Computed values

Formula	Space group	Case	Method	Remark	Result
Mg5Zn4	I4/mmm	Ga substituting for Zn, 1 in 12	BEEF-vdW	-	density of states within about 0.4 eV of the Fermi level 0.348 states/eV per atom
ZrHfAsP	No. 187	(11$\bar{2}$0) face, 9.2-Å-thick slab	DFT (PBEsol)	-	calculated band gap 0.00 eV
Pb3TiO5	P21	-	SevenNet-0 (machine-learned potential)	-	bulk modulus 16 GPa
SnTiPb$_{2}$O$_{6}$	No. 25	-	SevenNet-0 (machine-learned potential)	-	volume 13.8 Å³/atom
L10 IrNb	-	As$_\text{Ir}$, 1 out of 16	r²SCAN+SOC	-	density of states within about 0.4 eV of the Fermi level 0.738 states/eV per atom
Al$_{2}$GaInN$_{4}$	No. 156	Vac$_\text{In}^{0}$ (site 2 of 2), 48-atom host supercell, chemical potentials taken from the elemental phases	MACE-MPA-0 (machine-learned potential)	-	formation energy 4.67 eV
CdHg3Zn4S8	P3m1	-	DFT (r2SCAN)	-	calculated widest gap near the Fermi level 0.690 eV; calculated gap between filled and empty levels 0.690 eV
Sn$_{3}$AgZr$_{5}$	No. 193	Au$_\text{Ag}$, 1 out of 4	DFT (r2SCAN)	-	lattice constant a 8.736 Å; lattice constant c 5.929 Å; mean distance from the doped site to its 8 nearest neighbours 2.887 Å; change in volume per atom 0.107 %
Ti4Ru8Sn3Ge	Pm-3m	-	SOGGA	doubtful: it includes the strain energy of another functional's geometry	energy of mixing from TiRu2Ge and TiRu2Sn in the Fm-3m structure 9.859 meV/atom
YB	R-3m	neutral Y interstitial, 28-atom cell, B-rich	hybrid DFT (HSE06)	doubtful: it includes the strain energy of another functional's geometry	formation energy 5.51 eV
Ga$_{3}$NPSb	No. 44	(100) face, 7.3-Å-thick slab	HSE03	doubtful: it includes the strain energy of another functional's geometry	surface energy 0.40 J/m2
Co$_{7}$Hf$_{4}$Si$_{6}$	No. 229	Al$_\text{Co}$ (6-fold site), 1 out of 14	DFT (r2SCAN)	-	substitution energy 1.90 eV
HfTiBi	Pnma	(001) surface, 9.1 Å film	DFT (PBEsol)	-	density of states within about 0.2 eV of the Fermi level 1.046 states/eV per atom
CuAg$_{3}$Co$_{2}$	No. 156	-	SevenNet-0 (machine-learned potential)	-	shear modulus (Hill average) 33.99 GPa; Young's modulus (Hill average) 93.09 GPa; elastic constant C11 199.9 GPa; elastic constant C12 126.4 GPa; elastic constant C13 68.80 GPa; elastic constant C33 163.3 GPa
Zn$_{5}$Cd$_{3}$Te$_{8}$	No. 25	Cd$_\text{Zn}^{0}$ (site 1 of 4), simulation box of 32 atoms	DFT (r2SCAN)	-	mean outward shift of the defect site's first shell of neighbours 0.136 Å; largest shift of a host atom 0.147 Å
InSc$_{5}$Y$_{2}$N$_{8}$	No. 12	Vac$_\text{Sc}^{0}$ (site 3 of 3), simulation box of 32 atoms	hybrid DFT (HSE06)	doubtful: the moment doesn't fit the electron count, so bands are partly filled on this k-mesh	net spin moment of the cell 2 μB; largest spin moment on one atom 0.488 μB
AgScCaSrTe$_{4}$	No. 10	-	hybrid DFT (HSE06)	-	volume 30.6 Å³/atom
Ga$_{2}$SiGeO$_{6}$	No. 157	-	DFT (PBEsol)	-	electron effective mass 0.31 m_e
SrInAlTe4	P4/nbm	(100) surface, 12.4 Å film	HSE12	-	ionization potential 6.20 eV
Mn$_{2}$Ge	No. 139	(100) face, 8.8-Å-thick slab	DFT (PBEsol)	-	density of states within about 0.2 eV of the Fermi level 0.818 states/eV per atom; spin polarisation near the Fermi level 3.90 %; largest spin moment on one atom 3.297 μB
Mo$_{3}$W$_{2}$S$_{6}$Se$_{4}$	No. 8	-	rev-vdW-DF2	-	volume 19.0 Å³/atom
HgBa$_{2}$	No. 139	Au$_\text{Hg}$, 1 out of 9	hybrid DFT (HSE06)	-	substitution energy -0.11 eV
NiV$_{8}$	No. 139	(100) face, 4.3-Å-thick slab	DFT (r2SCAN)	doubtful: the cells may be in different spin or electronic states, so their differences needn't come from the stated change	density of states within about 0.2 eV of the Fermi level 1.280 states/eV per atom
TaZrSe$_{2}$Te$_{2}$	No. 164	-	rVV10	-	bulk modulus 36 GPa